{"compound": "LaScNi2Ga2", "space_group": "P-3m1", "system": "(11-20) surface, 8.5 Å film", "method": "HSE06", "remark": "doubtful: it includes the strain energy of another functional's geometry", "E_surf [J m⁻²]": 1.42}
{"compound": "Rb2MgCl2Br2", "space_group": "I4/mmm", "system": "(1 0 0) surface, 5.0 Å thick layer", "method": "PBEsol", "E_surf [J m⁻²]": 0.18}
{"compound": "LiLa2SbO6", "space_group": "P2_1/c", "system": "(0 1 0) surface, 5.7 Å thick layer", "method": "PBEsol", "E_surf [J m⁻²]": 1.16}
{"compound": "triclinic CuWO4", "system": "(1 1 0) surface, 3.4 Å thick layer", "method": "PBEsol", "remark": "not the ground state", "E_surf [J m⁻²]": 0.40}
{"compound": "Ir2Ni8Zn intermetallic", "space_group": "C2/m", "system": "(0 0 1) surface, 10.9 Å thick layer", "method": "BEEF-vdW", "remark": "doubtful: it includes the strain energy of another functional's geometry", "E_surf [J m⁻²]": 2.54}
{"compound": "CrRh2 intermetallic", "space_group": "I4_1/amd", "system": "(0 0 1) surface, 11.3 Å thick layer", "method": "PET-OMat-S (machine-learned potential)", "E_surf [J m⁻²]": 2.52}
{"compound": "Ba2Sr6Au intermetallic", "space_group": "Fm-3m", "system": "(1 1 1) surface, 21.1 Å thick layer", "method": "r²SCAN+SOC", "E_surf [J m⁻²]": 0.33}
{"compound": "W4Mo3 intermetallic", "space_group": "C2/m", "system": "(0 0 1) surface, 15.6 Å thick layer", "method": "HSE06", "remark": "doubtful: it includes the strain energy of another functional's geometry", "E_surf [J m⁻²]": 4.23}
{"compound": "HfNiAuAl intermetallic", "space_group": "P-3m1", "system": "(10-10) surface, 11.0 Å thick layer", "method": "TM", "remark": "doubtful: it includes the strain energy of another functional's geometry", "E_surf [J m⁻²]": 2.55}
{"compound": "Cs2SrMnBr6", "space_group": "P-3m1", "system": "(10-10) surface, 20.0 Å film", "method": "r²SCAN+rVV10", "E_surf [J m⁻²]": 0.15}
{"compound": "FePt5Zn4", "space_group": "P4/mmm", "system": "(110) surface, 7.9 Å film", "method": "PBEsol", "E_surf [J m⁻²]": 2.01}
{"compound": "BaSrAl2 intermetallic", "space_group": "Cmcm", "system": "(1 1 0) surface, 8.8 Å thick layer", "method": "HSE06", "remark": "doubtful: it includes the strain energy of another functional's geometry", "E_surf [J m⁻²]": 0.65}
{"compound": "CoPS", "space_group": "P2_1/c", "system": "(0 1 0) surface, 13.4 Å thick layer", "method": "r²SCAN+rVV10", "E_surf [J m⁻²]": 1.83}
{"compound": "yttrium nickel germanide YNi6Ge6", "space_group": "P6/mmm", "system": "(10-11) surface, 11.5 Å thick layer", "method": "r2SCAN", "E_surf [J m⁻²]": 1.25}
{"compound": "ZnVO3", "space_group": "Pnma", "system": "(001) surface, 10.1 Å film", "method": "PBEsol", "E_surf [J m⁻²]": 1.05}
{"compound": "Sr2Ga3 intermetallic", "space_group": "Cmcm", "system": "(0 0 1) surface, 8.6 Å thick layer", "method": "LDA", "remark": "doubtful: it includes the strain energy of another functional's geometry", "E_surf [J m⁻²]": 1.01}
{"compound": "HfRu2Ge", "space_group": "Fm-3m", "system": "(110) surface, 4.4 Å film", "method": "HSE12s", "remark": "doubtful: it includes the strain energy of another functional's geometry", "E_surf [J m⁻²]": 2.31}
{"compound": "Ag8In intermetallic", "space_group": "I4/mmm", "system": "(1 0 0) surface, 8.7 Å thick layer", "method": "vdW-DF2", "remark": "doubtful: it includes the strain energy of another functional's geometry", "E_surf [J m⁻²]": 0.73}
{"compound": "Y2Sc2Ge2N", "space_group": "I4/mmm", "system": "(100) surface, 4.3 Å film", "method": "r2SCAN", "E_surf [J m⁻²]": 1.40}
{"compound": "rubidium magnesium silver telluride RbMgAgTe2", "space_group": "I-4m2", "system": "(1 0 0) surface, 13.4 Å thick layer", "method": "LDA", "remark": "doubtful: it includes the strain energy of another functional's geometry", "E_surf [J m⁻²]": 0.37}
{"compound": "HfAuAg intermetallic", "space_group": "P4/nmm", "system": "(1 0 0) surface, 6.9 Å thick layer", "method": "HSE06", "remark": "doubtful: it includes the strain energy of another functional's geometry", "E_surf [J m⁻²]": 1.60}
{"compound": "cerium ruthenium silicide CeRuSi3", "space_group": "I4mm", "system": "(1 0 0) surface, 8.3 Å thick layer", "method": "PET-OMat-S (machine-learned potential)", "E_surf [J m⁻²]": 1.35}
{"compound": "Au3In2Bi2 intermetallic", "space_group": "C2/m", "system": "(0 0 1) surface, 17.2 Å thick layer", "method": "PBEsol", "E_surf [J m⁻²]": 0.24}
{"compound": "zirconium indium carbide Zr3InC", "space_group": "C2/m", "system": "(1 0 0) surface, 9.7 Å thick layer", "method": "PBEsol", "E_surf [J m⁻²]": 1.81}
{"compound": "Ca3IrIn3Ge2", "space_group": "P-62m", "system": "(10-10) surface, 19.0 Å film", "method": "SCAN+rVV10", "remark": "doubtful: it includes the strain energy of another functional's geometry", "E_surf [J m⁻²]": 1.07}
{"compound": "NbPdGa intermetallic", "space_group": "I4mm", "system": "(1 1 0) surface, 6.1 Å thick layer", "method": "PET-MAD-S 1.6 (machine-learned potential)", "E_surf [J m⁻²]": 1.91}
{"compound": "Sr2Cu2CoO2S2", "space_group": "I4/mmm", "system": "(1 0 0) surface, 5.7 Å thick layer", "method": "HSE06", "remark": "doubtful: it includes the strain energy of another functional's geometry", "E_surf [J m⁻²]": 0.70}
{"compound": "LaAu2AgAl2 intermetallic", "space_group": "P-3m1", "system": "(11-20) surface, 11.0 Å thick layer", "method": "HSE06", "remark": "doubtful: it includes the strain energy of another functional's geometry", "E_surf [J m⁻²]": 1.11}
{"compound": "HfTeH2", "space_group": "R3m", "system": "(11-20) surface, 7.1 Å film", "method": "r2SCAN", "E_surf [J m⁻²]": 0.57}
{"compound": "hafnium titanium carbide Hf2TiC2", "space_group": "C2/m", "system": "(0 0 1) surface, 5.9 Å thick layer", "method": "HSE06", "remark": "doubtful: it includes the strain energy of another functional's geometry", "E_surf [J m⁻²]": 2.21}
{"compound": "Pt3Ni", "space_group": "Pmmm", "system": "(110) surface, 4.4 Å film", "method": "r2SCAN", "E_surf [J m⁻²]": 1.74}
{"compound": "TaNb2W8 intermetallic", "space_group": "C2/m", "system": "(1 1 0) surface, 9.3 Å thick layer", "method": "HSEsol", "remark": "doubtful: it includes the strain energy of another functional's geometry", "E_surf [J m⁻²]": 4.29}